First-principles data

With PBE, we obtain for a bismuth-for-tin substitution (BiSn) (site 1 of 2) in Li₃Ag₃Sn₂ (Pmm2) (1/8 substitution) a length of lattice vector a of 4.799 angstrom, a b-axis lattice constant of 6.160 angstrom, a c lattice constant of 5.037 angstrom, an average nearest-neighbor distance at the 12-coordinate dopant site of 3.029 angstrom and a relative variation of the volume per atom of 1.231 %.
With r2SCAN, we obtain for In substituting for Ag (next to 9 Ag and 3 Al) in Ag4Al (R-3m) (25% In) a length of lattice vector a of 3.041 angstrom, a c lattice constant of 34.53 angstrom, an average nearest-neighbor distance at the 12-coordinate dopant site of 3.021 angstrom and a relative variation of the volume per atom of 8.967 %.
With PBE, we obtain for the (100) surface of RhCuAl4 (I422) (9.0 Å film) (remark: doubtful) an average DOS within approximately ±0.2 eV of the Fermi level of 0.396 states/eV per atom.
With HSE06, we obtain for a sheet of BiSbTeSe2 a calculated energy gap of 0.98 eV.
With PBE, we obtain for neutral interstitial carbon (Cᵢ) in α-Ti (36-atom host supercell) a largest atomic shift in the host crystal of 0.054 angstrom.
Calculations on Mo substituting for Ta in TaNbC2 (P3m1) (1 in 9) with r2SCAN (remark: doubtful: it includes the strain energy of another functional's geometry) yield a substitution energy E_sub of 0.15 eV.
With PBEsol, we obtain for NiO (Fm3̄m) (remark: not the ground state; doubtful) an average DOS within approximately ±0.2 eV of the Fermi level of 0.781 states/eV per atom, a mean magnitude of the group velocity on the Fermi surface of 3.392 10⁵ m/s and a largest local spin magnetic moment μ_spin of 1.191 Bohr magnetons. When it is measured, the ordered moment is 1.81 μB (for Ni, neutron diffraction).
With PBE+D3(BJ), we obtain for the neutral antimony self-interstitial (Sbᵢ) in Sb₂Se₂Te (R3m) ((0001) biaxial strain ε = +2%, 35-atom cell, relative to the pure elements) a defect formation enthalpy ΔH_f of 1.96 eV.
With HSE06@PBE, we obtain for zinc-blende ZnSe (F4̄3m) a calculated widest gap in the density of states around E_F of 2.386 eV and a calculated gap between the highest occupied and lowest unoccupied levels of 2.386 eV. In experiments on ZnSe (F-43m), the band gap is 2.8 eV (bulk).
Calculations on the (010) surface of LuYNi2In (Amm2) (7.7 Å film) with PBEsol yield a vacuum work function of 3.66 eV.
With PBEsol, we obtain for the (112̄0) face of Hg₄ZnSeTe₄ (R3m) (t_film = 6.7 Å) an average nearest-neighbor distance of 2.672 angstrom, a film thickness (nucleus to nucleus) of 5.050 angstrom and a minimum nearest-neighbour distance of 2.576 angstrom.
With PET-MAD-S 1.6 (machine-learned potential), we obtain for Li₂Pt₃SN₈ (R3̄m) a C44 of 59.93 GPa and a highest Γ-point phonon frequency of the simulation cell of 694.4 cm⁻¹.